Q: What does r2SCAN meta-GGA give for a Ga atom (bonded to 5 O; 3.17 Å from the defect) at interstitial H (charge -1; as a hydroxyl; nearest metals In at 2.4 Å, Zn at 2.5 Å, Ga at 2.6 Å, Zn at 2.9 Å and In at 3.0 Å) in amorphous InGaZnO₄ (a-InGaZnO₄) (remark: such values missed their lab check; a learned potential made the glass; the structure isn't a minimum in HSE06; it may ionize in a larger cell; metals trap two of the electrons, and in HSE06 such forms are almost never as stable as charge +1)?
A: The quadrupole coupling C_Q of ⁷¹Ga is -14.5 MHz and the field-gradient asymmetry η is 0.47.